PBE0 run on PbLuAgF6 (space group Imm2) finished: magnetization M = 0.0 μB/atom
r2SCAN run on Lu2Ir3Ge (space group P63/mmc) finished: magnetization M = 0.0 μB/atom
r2SCAN run on MnAu (space group Pmn21) finished: magnetization M = 0.0 μB/atom
r²SCAN+U+rVV10 run on Na2Ni(SeO4)2·2H2O (space group P-1) finished: magnetization M = 0.0 μB/atom
PBE run on NdMgZn2 (space group Fm-3m) (remark: 4f moments left out) finished: magnetization M = 0.0 μB/atom
r²SCAN+rVV10 run on CaCoB (space group P4/nmm) finished: magnetization M = 0.0 μB/atom
r²SCAN+rVV10 run on Tl3PdBr5 (space group Immm) finished: magnetization M = 0.0 μB/atom
r2SCAN run on KOH·2H2O (space group Pmm2) finished: magnetization M = 0.0 μB/atom
HSE06 run on KSbB2O6 (space group Cc) finished: magnetization M = 0.0 μB/atom
r2SCAN run on Ca2Ti5O12 (space group P-1) finished: magnetization M = 0.0 μB/atom
r2SCAN run on TeO2 (space group P3121) finished: magnetization M = 0.0 μB/atom
r2SCAN run on Ag2Se (silver(I) selenide) (space group P21/c) finished: magnetization M = 0.0 μB/atom
r2SCAN run on Cu3Rh4O8 (space group C2/m) finished: magnetization M = 0.1 μB/atom
r2SCAN run on Li3BeCd2P3 (space group Cc) finished: magnetization M = 0.0 μB/atom
r²SCAN+rVV10 run on Na3AgO2 (space group Ibam) finished: magnetization M = 0.0 μB/atom
r²SCAN+D4 run on HfRhBi (space group F-43m) finished: magnetization M = 0.0 μB/atom
r2SCAN run on CsRb2AuF4 (space group P-3m1) finished: magnetization M = 0.0 μB/atom
PBE run on Yb3BiN (space group Pm-3m) finished: magnetization M = 0.0 μB/atom
r2SCAN run on TaBO4 (space group Pmn21) finished: magnetization M = 0.0 μB/atom
PBEsol run on AgBiTe2 (silver bismuth telluride) (space group Pnma) finished: magnetization M = 0.0 μB/atom
r2SCAN run on LiScBeP2 (space group P3m1) finished: magnetization M = 0.0 μB/atom
PBE run on Ce3GeSi5 (space group P-62m) finished: magnetization M = 0.0 μB/atom
PBE run on Sc7BCl12 (space group R-3) finished: magnetization M = 0.1 μB/atom
r²SCAN+rVV10 run on NaScTeSe (space group P3m1) finished: magnetization M = 0.0 μB/atom